DFT results

When a N interstitial defect in 3C-silicon carbide (3C polytype, charge +2, C2v symmetry, atom: the defect's N, with 1 C and 2 Si as neighbours) is calculated with r2SCAN, the highest single-atom vibrational wavenumber with all other atoms frozen is 1095 1/cm, the second-highest vibrational wavenumber from the single-atom partial Hessian (all other atoms frozen) is 613 1/cm and the single-atom vibrational frequency in the softest direction with all other atoms frozen is 346 1/cm.
We ran HSE06 at r²SCAN's lattice on a complex of substitutional Hf on the Si site and substitutional P on the Si site in β-silicon nitride (charge +1, C1 but nearly Cs symmetry, atom: the defect's P, with 4 N as neighbours) and found that its highest single-atom vibrational wavenumber with all other atoms frozen is 673 1/cm.
We ran r2SCAN on a complex of an Au substitutional and a C substitutional in diamond cubic silicon (Fd-3m) (charge +1, Cs but nearly C3v symmetry, atom: the defect's C, with 3 Si and 1 Au as neighbours) and found that its highest single-atom vibrational wavenumber with all other atoms frozen is 597 1/cm, its second-highest vibrational wavenumber from the single-atom partial Hessian (all other atoms frozen) is 564 1/cm and its single-atom vibrational frequency in the softest direction with all other atoms frozen is 490 1/cm.
When a complex of substitutional Ba on the Hf site and substitutional Si on the Hf site in m-hafnium oxide (charge -2, C1 symmetry, atom: the defect's Si, with 5 O as neighbours) is calculated with r2SCAN, the highest single-atom vibrational wavenumber with all other atoms frozen is 631 1/cm, the second-highest vibrational wavenumber from the single-atom partial Hessian (all other atoms frozen) is 552 1/cm and the single-atom vibrational frequency in the softest direction with all other atoms frozen is 352 1/cm.